optB88-vdW//rev-vdW-DF2 predicts that RuF4 adsorbed on Ru(0001) (remark: the same calculation in rev-vdW-DF2 missed its lab check on binding energies; some starts fell apart, so it may be short-lived) has a harmonic Gibbs free energy of adsorption at 10 Pa and 200 °C of -2.76 eV, a harmonic Gibbs free energy of adsorption at 10 Pa and 300 °C of -2.47 eV and a harmonic Gibbs free energy of adsorption at 10 Pa and 400 °C of -2.19 eV.

r²SCAN+rVV10 predicts that the reaction Cl* + H* → HCl(g) (recombinative desorption) at the two atoms of one dimer (Ge-Cl and Ge-H) on otherwise H-covered Ge0.875Sn0.125(001)-2×1, strained to the lattice of Ge (−1.9%) (2.56 nm² cell) (remark: not checked against measurements; one random arrangement of the alloy) has a ΔE to the non-interacting products (reaction energy) of 1.96 eV, a ΔE_r to the adsorbed product state, prior to desorption of 1.75 eV and an E_des (product) of 0.22 eV.

rev-vdW-DF2 gives the band of the skeletal bend at W bonded to five F and two O (mixed with the Hf-F stretch of F bonded to Hf and W; the highest in wavenumber of 3 such; one mode per cell) at the reacting site after the step O-H* + WF6 → O-WF5* + HF on hydroxylated m-HfO₂(-111) with 2.3 terminal and 2.3 bridging OH groups per nm² (supercell cross-section 1.3 nm²) (remark: not checked against measurements; the product may have lower forms) an I_IR per cell (E ⊥ surface) of 19 km/mol.

rev-vdW-DF2//r²SCAN+rVV10 gives (1-ethyl-1,4-cyclohexadiene)(ethylbenzene)ruthenium adsorbed on a full inhibitor layer of trimethoxy(propyl)silane (bound by Si(nPr)(OMe)3 + H* → SiC5H13O2* + CH4O; 2.8 per nm²) on OH-terminated amorphous SiO₂ (4.1 OH nm⁻²) (simulation cell cross-section 1.45 nm²) (remark: not checked against measurements; crowded by its periodic images; one patch of a glass that a learned potential made; the slab has a lower form) an adsorption energy of the intact molecule, negative when bound of -0.58 eV.

HSE06 on r²SCAN geometries predicts that the coherent twin interface on the (111) plane in CdTe (F-43m, no. 216) (twinned by rotation, not reflection, both in-plane axes shortened by 2%, boundary recurring every 34 Å) (remark: not checked against measurements) has a calculated energy gap E_g of the pristine crystal (no fault) of 1.505 eV.

r²SCAN predicts that monoclinic HfO₂, space group P21/c, with Ce substituted on 6.25% of the cation sublattice (epitaxially strained to the (111) plane of the polar phase at +3% biaxial strain, in its own lowest-energy orientation, single Hf₃₀Ce₂O₆₄ SQS) (remark: not checked against measurements) has a mean strain-clamped static permittivity, electronic plus ionic of 20.1, a static ε^S_33 in the film frame, long axis at ~55° and twofold axis at ~55° to the film normal, normal within the obtuse monoclinic angle of 20.4, an ε_∞ (mean) of 4.80, a lowest principal static dielectric constant at constant strain of 16.5, a middle eigenvalue of the static dielectric tensor at fixed strain of 20.9 and a highest principal static k value at fixed strain of 22.9.

r²SCAN+rVV10 predicts that tetragonal (P42/nmc) ZrO2 with N on 3.12% of the anion sites and compensating vacancies on 1.56% of the O sites (clamped to the polar phase's (001) plane at -2% biaxial strain, in its own lowest orientation, Zr32O61N2 cell) (remark: this method missed its lab check) has a mean strain-clamped static permittivity, electronic plus ionic of 42.0, a static relative permittivity perpendicular to the film (constant strain, fourfold axis normal to the film) of 19.4, a lowest principal static dielectric constant at constant strain of 19.4, a middle eigenvalue of the static dielectric tensor at fixed strain of 47.2 and a highest principal static k value at fixed strain of 59.3.

vdW-DF2 gives AlCl₃ on an otherwise clean Pt(111) surface (associative (non-dissociative) adsorption at 0.94 nm⁻²) (remark: the same calculation in r2SCAN+rVV10 missed its lab check) an E_ad referenced to 0.5 Al₂Cl₆ of -0.69 eV.

optB88-vdW//rev-vdW-DF2 gives the conversion of adsorbed Mo(NH₂)Cl₂ to adsorbed Mo(HCl)(NH)Cl on Mo/N-terminated β-Mo₂N(001) (remark: this method puts whole depositions too far uphill) an energy change of the surface reaction, each species adsorbed on its own of 1.82 eV.

ωB97X-D3(BJ) predicts that the gas-phase protolysis Pt(MeCp)(CH3)3 + HCOOH → Pt(HCOO)(MeCp)(CH3)2 + CH4 has a TS entropy at 298 K and 1 bar relative to separated reactants (singlet pathway, step 2 of 2) of -178.1 J/(mol K) and a ZPE correction to the TS enthalpy relative to the isolated reactants (singlet surface, step 2 of 2) of -0.5 kJ mol⁻¹.

GGA-PBEsol predicts that Be/Ti co-substituted wurtzite AlN with cation-site fractions of 25% Be and 25% Ti (zero pressure, one Al₂₄Be₁₂Ti₁₂N₄₈ SQS, single-domain state) (remark: the same calculation in r2SCAN+rVV10 missed its lab check; linear only in small strains) has a piezoelectric charge constant d33 of 31.5 pm/V, a piezoelectric charge constant d31 of -9.8 pm/V, a piezoelectric charge constant d15 of -0.4 pm/V and a piezoelectric strain coefficient d33,f of a laterally clamped film, along c of 17.95 pm/V.

r²SCAN+rVV10//rev-vdW-DF2 gives Al(acac)Cl2 adsorbed on Al-terminated θ-CuAl2(001) (acac: acetylacetonate) (remark: the same calculation in rev-vdW-DF2 missed its lab check; an adsorbate has partly split) a chemisorption or physisorption energy (negative if bound) of -2.05 eV and a formation energy w.r.t. Al(s) + CH₄(g) + H₂O(g) + HCl(g) + H₂(g) of -0.48 eV.

r²SCAN ΔSCF on r²SCAN+rVV10 geometries gives a Co atom (in C10H8Co; bonded to 10 C, and to Co of the surface) of reacted CoCp2 (split into C10H8Co (on Co) and 2 × H (on Co)) on pristine Co(0001) (coverage 1.19 × 10¹⁴ cm⁻²) (remark: not checked against measurements; other products may be lower; less sure for a transition metal in a compound) a core-level Co 2p3/2 binding-energy shift (relative to Co bonded to 7 C in gaseous CoCp(CO)2, after adding the adsorbate-free surface's work function) of -2.03 eV, an initial-state part of the Co 2p3/2 shift (relative to Co bonded to 7 C in gaseous CoCp(CO)2, after adding the adsorbate-free surface's work function) of 1.17 eV and a final-state (screening) part of the Co 2p3/2 shift (relative to Co bonded to 7 C in gaseous CoCp(CO)2, after adding the adsorbate-free surface's work function) of -3.20 eV.

LDA on PBEsol geometries gives a random distribution of interstitial hydrogen in TiSi₂ (Fddd, no. 70) (c = 6.2/100 per lattice site) a density of states at the Fermi level of 0.28 states/(eV atom).

LAK + Boltzmann transport with a constant relaxation time predicts that YPtIn (P-62m) (r2SCAN structure) (remark: the same calculation in r2SCAN missed its lab check on Hall coefficients for a constant mean free path; so anisotropic that a polycrystal's value can lie far from the mean) has an ordinary R_H (B ∥ a, B → 0, 295 K) of 2.40 ×10⁻¹⁰ m³/C, a normal Hall coefficient at 295 K in a weak magnetic field parallel to c (negative for n-type conduction) of 14.3 ×10⁻¹⁰ m³/C and a low-field ordinary Hall constant at 295 K, averaged over field directions (positive if hole-like) of 6.37 ×10⁻¹⁰ m³/C.

PBEsol ΔSCF on r²SCAN+rVV10 geometries predicts that an O atom (bonded to H and S, and to Ti of the surface) of intact adsorbed MeSO3H on clean TiN(100) surface (coverage 0.86 × 10¹⁴ cm⁻²) (remark: not checked against measurements; at best metastable, as a reacted form is lower) has a core-level O 1s binding-energy shift (relative to O bonded to H and S in gaseous MeSO3H, after adding the adsorbate-free surface's work function) of -2.47 eV.

r²SCAN+rVV10 predicts that MoF₆ adsorbed on the hydroxylated anatase TiO₂ (001) surface (4.7 terminal OH nm⁻²) (associative (non-dissociative) adsorption at 0.78 nm⁻²) (remark: not checked against measurements; the real surface's reconstruction is left out; at best metastable, as a reacted form is lower in r2SCAN+rVV10) has an E_slab+ads − E_slab − E_ads,free of -1.32 eV.

rev-vdW-DF2 gives the reaction MoHCp(CO)2* → MoHCp(CO)* + CO* on Mo(110) a length of the breaking Mo-C bond in the transition state of 2.60 Å, an absolute value of the transition-state imaginary frequency, frozen slab of 115 1/cm, a transition-state net Bader charge of the adsorbate of -2.07 e and a zero-point energy correction to the forward activation energy of -0.03 eV.

PBEsol with a finer k-mesh on r²SCAN+rVV10 geometries gives the W/o-Hf₀.₅Zr₀.₅O₂/W stack in short circuit ((001)-oriented Pca2_1 film, (110)-oriented metal) (8 cation planes thick, ordered alloy, bcc W strained to fit the film, abrupt single-domain model, polarization counted from cubic fluorite, with Nb in place of all the outermost cations and 1/2 O added for each outermost cation at its top interface) (remark: not checked against measurements) an E_up − E_down per unit area of -0.59 J m⁻².

r²SCAN-D4/SMD//B3LYP-D4 gives the aqueous oxidation of the Si-C bond of Si(OH)3-CH2SiH3 (a cluster model of SiC or SiCO) by HO2⁻ (reactants plus 3 explicit H2O, etchant conc. 1 M, multistep oxidative route) (remark: this method missed its lab check; the change with temperature is unreliable) a lg(k/s⁻¹) per bond from Eyring theory at 80 °C and c(etchant) = 1 mol/L of 1.6.

optB88-vdW//rev-vdW-DF2 predicts that Al(N(CH3)2)2Cp adsorbed on Al/Ni-terminated NiAl(110) (remark: the same calculation in rev-vdW-DF2 missed its lab check) has an E_form vs. Al(N(CH₃)₂)2Cp(g) of -2.61 eV and a formation energy taking Al(s), CH₄(g), NH₃(g) and H₂(g) as the reference states of 6.31 eV.

r²SCAN+rVV10 gives the etch step (*O)(*Si)(*SiH)SiF + HF(g) + H2O(g) → (*Si)(*SiH)SiF2···*OH + H2O(g) (HF adding across the Si-O back bond, with H2O as the proton's relay; O inserted in one of its back bonds) on dimerized Si(100)-(2×1) with one terminal Si-H bond per dimer atom (supercell cross-section 1.18 nm²) a Si-F distance at the transition state (a bond that the reaction forms) of 1.83 Å, a O-H distance at the transition state (a bond that the reaction forms, shorter of two) of 1.04 Å, a O-H distance at the transition state (a bond that the reaction forms, longer of two) of 1.41 Å, a scissile F–H bond length in the transition structure of 1.45 Å, a scissile O–H bond length in the transition structure of 1.09 Å and a lower limit of the transition-state imaginary vibrational frequency of 281 1/cm.

LC-ωPBE-D3(BJ)/SMD//B3LYP-D4 with no outer waters predicts that the aqueous conversion of [MoO3(H3SiO4)2(H2O)]²⁻ (distorted octahedral, singlet, ligand bound by 2 O, protonated at O ×6) to [MoO2(H3SiO4)2(OH)2]²⁻ (octahedral, singlet, ligand bound by 2 O, protonated at O ×6) (balanced by liquid water; ligand, in any protonation state: silicate) (remark: not checked against measurements) has a Gibbs energy change under standard-state conditions at 25 °C of 8.2 kJ mol⁻¹.

ωB97M-V//ωB97X-D3(BJ) gives the gas-phase dissociation AsCl2(NEt2)⁻ → AsCl(NEt2)⁻ + Cl (remark: not checked against measurements) a fragmentation energy at 0 K of 3.24 eV.

vdW-DF2 predicts that AlCl₃ on an otherwise clean Rh(111) surface (associative (non-dissociative) adsorption at 1.01 nm⁻²) (remark: the same calculation in r2SCAN+rVV10 missed its lab check; counts from the monomer, though the vapour can be largely dimers; at best metastable, as a reacted form is lower in r2SCAN+rVV10) has an E_slab+ads − E_slab − E_ads,free of -1.39 eV.

r²SCAN gives C on Al's site next to F on O's site in alpha-Al2O3 (R-3c) (charge +2, C1 symmetry, local vibrational mode: the 2nd highest of 3) (remark: its lab check passed, but had no case like this) a Δω_harm (¹²C→¹³C at defect C) of -40.6 1/cm.

binary-encounter-Bethe (BEB) theory on Hartree-Fock orbitals with an ωB97M-V threshold predicts that gaseous HfCp(OMe)2 (name: (cyclopentadienyl)dimethoxohafnium) (remark: not checked against measurements; Hartree-Fock's electronic state may differ from DFT's) has a Maxwellian-averaged ionization rate coefficient at an electron temperature of 2 eV of 1.9e-15 m³/s, a Maxwellian-averaged ionization rate coefficient at an electron temperature of 3 eV of 8.8e-15 m³/s, a Maxwellian-averaged ionization rate coefficient at an electron temperature of 5 eV of 4e-14 m³/s and a Maxwellian-averaged ionization rate coefficient at an electron temperature of 10 eV of 1.8e-13 m³/s.

HSE06 on r²SCAN geometries gives an O atom (bonded to 2 In and 2 Zn at 2.07 to 2.29 Å) in a-InZnO (In:Zn = 1:3) (quenched sample no. 3, free of defects) (remark: such values missed their lab check; a learned potential made the glass) a nuclear quadrupole coupling constant C_Q of ¹⁷O of -2.59 MHz.

ωB97M-V/SMD//B3LYP-D4 with 12 explicit outer waters predicts that aqueous [CuF(OH)(H2O)3] (square pyramidal, doublet) has a total IAO charge on the outer water molecules of -0.05 e.

r²SCAN predicts that the point defect Fᵢ in RuAl (Pm-3m, no. 221) (energetically preferred site, F with 2 Al and 2 Ru neighbors) (remark: rough, from a coarse k-mesh) has a V_rel of 15.2 Å³.

r²SCAN+rVV10//rev-vdW-DF2 predicts that C₂H₆ on the Si-terminated (110) surface of Mo₅Si₃ (remark: the same calculation in rev-vdW-DF2 missed its lab check on binding energies) has a harmonic Gibbs free energy of adsorption at 10 Pa and 200 °C of 0.67 eV, a harmonic Gibbs free energy of adsorption at 10 Pa and 300 °C of 0.85 eV and a harmonic Gibbs free energy of adsorption at 10 Pa and 400 °C of 1.03 eV.

r²SCAN on r²SCAN+rVV10 geometries predicts that a substrate-free ZrO₂ film 6 cation layers thick, cut parallel to the (001) plane of the tetragonal P42/nmc crystal (reference cell for hkl: 3.6 × 3.6 × 5.2 Å, adsorbate loading per face: 1 NH₃ per 26 Å²) (remark: not checked against measurements) has a parent-crystal ΔE vs. bulk monoclinic (P21/c) of 79.8 meV per cation.